Computed values

* tetragonal PtHfSr (P4/nmm): DFT-PBEsol single-crystal elastic constant C33 68.88 GPa, single-crystal elastic constant C44 20.70 GPa, Voigt-Reuss-Hill Poisson ratio ν_VRH 0.311, longitudinal sound velocity vl (polycrystalline) 3.147 km s⁻¹, shear sound speed (polycrystalline) 1.647 km s⁻¹, Debye temperature derived from elastic moduli 184.3 K
* rhombohedral Sn₂Pb₂SeTe₃ (R3̄m): DFT-r2SCAN single-crystal elastic constant C33 67.36 GPa, single-crystal elastic constant C44 43.90 GPa, Voigt-Reuss-Hill Poisson ratio ν_VRH 0.238, longitudinal sound velocity vl (polycrystalline) 3.392 km s⁻¹, shear sound speed (polycrystalline) 1.988 km s⁻¹, Debye temperature derived from elastic moduli 206.3 K
* tetragonal PdPt₄Ti₅ (P4/mmm): DFT-PBEsol single-crystal elastic constant C33 345.4 GPa, single-crystal elastic constant C44 109.1 GPa, Voigt-Reuss-Hill Poisson ratio ν_VRH 0.317, longitudinal sound velocity vl (polycrystalline) 5.106 km s⁻¹, shear sound speed (polycrystalline) 2.645 km s⁻¹, Debye temperature derived from elastic moduli 357.8 K
* tetragonal Nb₂Ti₅HfN₈ (I4/mmm): DFT-r2SCAN single-crystal elastic constant C33 645.2 GPa, single-crystal elastic constant C44 157.3 GPa, Voigt-Reuss-Hill Poisson ratio ν_VRH 0.236
* hexagonal AlCrTaC (P6₃mc): DFT-PBEsol single-crystal elastic constant C33 328.6 GPa, single-crystal elastic constant C44 153.2 GPa, Voigt-Reuss-Hill Poisson ratio ν_VRH 0.225, longitudinal sound velocity vl (polycrystalline) 6.441 km s⁻¹, shear sound speed (polycrystalline) 3.838 km s⁻¹, Debye temperature derived from elastic moduli 544.4 K
* Rh4NiIn5 (P4/mmm): DFT-PBEsol single-crystal elastic constant C33 190.3 GPa, single-crystal elastic constant C44 85.97 GPa, Voigt-Reuss-Hill Poisson ratio ν_VRH 0.349, longitudinal sound velocity vl (polycrystalline) 4.707 km s⁻¹, shear sound speed (polycrystalline) 2.264 km s⁻¹, Debye temperature derived from elastic moduli 300.9 K
* tetragonal AuPdZr₄ (P4/mmm): DFT-PBEsol single-crystal elastic constant C33 154.2 GPa, single-crystal elastic constant C44 72.64 GPa, Voigt-Reuss-Hill Poisson ratio ν_VRH 0.336, longitudinal sound velocity vl (polycrystalline) 4.646 km s⁻¹, shear sound speed (polycrystalline) 2.308 km s⁻¹, Debye temperature derived from elastic moduli 284.3 K
* tetragonal Ga₃ZnCa (I4mm): DFT-PBEsol single-crystal elastic constant C33 135.6 GPa, single-crystal elastic constant C44 38.66 GPa, Voigt-Reuss-Hill Poisson ratio ν_VRH 0.272, longitudinal sound velocity vl (polycrystalline) 4.419 km s⁻¹, shear sound speed (polycrystalline) 2.474 km s⁻¹, Debye temperature derived from elastic moduli 308.4 K
* tetragonal NiIr₂Sc₃ (P4/mmm): DFT-PBEsol single-crystal elastic constant C33 234.0 GPa, single-crystal elastic constant C44 74.53 GPa, Voigt-Reuss-Hill Poisson ratio ν_VRH 0.306, longitudinal sound velocity vl (polycrystalline) 5.001 km s⁻¹, shear sound speed (polycrystalline) 2.645 km s⁻¹, Debye temperature derived from elastic moduli 349.6 K
* trigonal Zr₄Sb₂AsP (P3̄m1): DFT-PBEsol single-crystal elastic constant C33 195.7 GPa, single-crystal elastic constant C44 117.7 GPa, Voigt-Reuss-Hill Poisson ratio ν_VRH 0.264, longitudinal sound velocity vl (polycrystalline) 5.489 km s⁻¹, shear sound speed (polycrystalline) 3.110 km s⁻¹, Debye temperature derived from elastic moduli 372.3 K
* tetragonal ordered Hf₀.₂Zr₀.₈C (I4/mmm): DFT-PBEsol single-crystal elastic constant C33 506.3 GPa, single-crystal elastic constant C44 158.9 GPa, Voigt-Reuss-Hill Poisson ratio ν_VRH 0.207, longitudinal sound velocity vl (polycrystalline) 7.707 km s⁻¹, shear sound speed (polycrystalline) 4.683 km s⁻¹, Debye temperature derived from elastic moduli 661.6 K
* trigonal SnPd₃Mg₂ (P3̄m1): DFT-PBEsol single-crystal elastic constant C33 220.5 GPa, single-crystal elastic constant C44 32.09 GPa, Voigt-Reuss-Hill Poisson ratio ν_VRH 0.358, longitudinal sound velocity vl (polycrystalline) 4.545 km s⁻¹, shear sound speed (polycrystalline) 2.135 km s⁻¹, Debye temperature derived from elastic moduli 283.1 K
* tetragonal Ga₃Rh₂Ru (P4/mmm): DFT-PBEsol single-crystal elastic constant C33 346.2 GPa, single-crystal elastic constant C44 93.90 GPa, Voigt-Reuss-Hill Poisson ratio ν_VRH 0.310, longitudinal sound velocity vl (polycrystalline) 5.681 km s⁻¹, shear sound speed (polycrystalline) 2.983 km s⁻¹, Debye temperature derived from elastic moduli 418.5 K
* trigonal CoIrSrO₆ (P312): DFT-PBEsol single-crystal elastic constant C33 105.5 GPa, single-crystal elastic constant C44 36.39 GPa, Voigt-Reuss-Hill Poisson ratio ν_VRH 0.324, longitudinal sound velocity vl (polycrystalline) 5.066 km s⁻¹, shear sound speed (polycrystalline) 2.585 km s⁻¹, Debye temperature derived from elastic moduli 368.5 K
* hexagonal W₂Hf₂C₃Si (P6₃/mmc): DFT-HSE06 single-crystal elastic constant C33 422.6 GPa, single-crystal elastic constant C44 187.7 GPa, Voigt-Reuss-Hill Poisson ratio ν_VRH 0.238
* Ta3RhPt2 (P4/mmm): DFT-PBEsol single-crystal elastic constant C33 463.6 GPa, single-crystal elastic constant C44 153.7 GPa, Voigt-Reuss-Hill Poisson ratio ν_VRH 0.310, longitudinal sound velocity vl (polycrystalline) 4.816 km s⁻¹, shear sound speed (polycrystalline) 2.527 km s⁻¹, Debye temperature derived from elastic moduli 336.0 K
* Sc2AlN3 (I4/mmm): DFT-r2SCAN single-crystal elastic constant C33 408.1 GPa, single-crystal elastic constant C44 196.2 GPa, Voigt-Reuss-Hill Poisson ratio ν_VRH 0.191, longitudinal sound velocity vl (polycrystalline) 10.31 km s⁻¹, shear sound speed (polycrystalline) 6.376 km s⁻¹, Debye temperature derived from elastic moduli 956.4 K
* Sc3Zn4Sn2 (P-62m): DFT-HSE06 single-crystal elastic constant C33 139.5 GPa, single-crystal elastic constant C44 72.45 GPa, frequency of the highest optical mode at Γ in the computed cell 249.3 cm^-1, Voigt-Reuss-Hill Poisson ratio ν_VRH 0.226, longitudinal sound velocity vl (polycrystalline) 5.044 km s⁻¹, shear sound speed (polycrystalline) 3.001 km s⁻¹
* trigonal V₇Ti₅ (P3̄m1): DFT-PBEsol single-crystal elastic constant C33 181.9 GPa, single-crystal elastic constant C44 5.27 GPa, Voigt-Reuss-Hill Poisson ratio ν_VRH 0.471, longitudinal sound velocity vl (polycrystalline) 5.360 km s⁻¹, shear sound speed (polycrystalline) 1.244 km s⁻¹, Debye temperature derived from elastic moduli 173.1 K
* Zr3VIn2C2 (P3m1): DFT-PBEsol single-crystal elastic constant C33 241.1 GPa, single-crystal elastic constant C44 85.70 GPa, Voigt-Reuss-Hill Poisson ratio ν_VRH 0.223, longitudinal sound velocity vl (polycrystalline) 5.927 km s⁻¹, shear sound speed (polycrystalline) 3.538 km s⁻¹, Debye temperature derived from elastic moduli 456.2 K
* tetragonal AlZr₄ (I4/m): DFT-PBEsol single-crystal elastic constant C33 124.6 GPa, single-crystal elastic constant C44 58.15 GPa, Voigt-Reuss-Hill Poisson ratio ν_VRH 0.330, longitudinal sound velocity vl (polycrystalline) 4.939 km s⁻¹, shear sound speed (polycrystalline) 2.488 km s⁻¹, Debye temperature derived from elastic moduli 301.6 K
* trigonal BeS (P3̄m1): r²SCAN+D3(BJ) single-crystal elastic constant C33 39.75 GPa, single-crystal elastic constant C44 6.69 GPa, Voigt-Reuss-Hill Poisson ratio ν_VRH 0.261
* tetragonal Zn₂AuLaGe (I4mm): DFT-PBEsol single-crystal elastic constant C33 127.0 GPa, single-crystal elastic constant C44 42.32 GPa, Voigt-Reuss-Hill Poisson ratio ν_VRH 0.321, longitudinal sound velocity vl (polycrystalline) 3.964 km s⁻¹, shear sound speed (polycrystalline) 2.038 km s⁻¹, Debye temperature derived from elastic moduli 251.9 K
* tetragonal ZnAgPd₂ (P4/mmm): DFT-PBEsol single-crystal elastic constant C33 180.6 GPa, single-crystal elastic constant C44 88.01 GPa, Voigt-Reuss-Hill Poisson ratio ν_VRH 0.356